Simulation summary

compound, system, functional, shortest bond length of Al at its most favourable position at the domain wall [angstrom], Al Bader charge at the energetically favored wall site [e], "smallest Al bond length, lower-energy domain [angstrom]", Al Bader charge in the more stable domain [e]
substitutional Al on the Zr site with a paired O vacancy at the 180° domain boundary on the (010) plane in polar Pca2₁ ZrO2, "tetragonal mode preserved across the wall, polar layers in registry, q = +1, defect pair at (0, 0, 0) and (0.25, -0.25, -0.25) in the nonpolar parent cell, 3-fold coordinated O site, one pair per 54 Å² of wall", r²SCAN+rVV10, 1.77, 2.56, 1.81, 2.59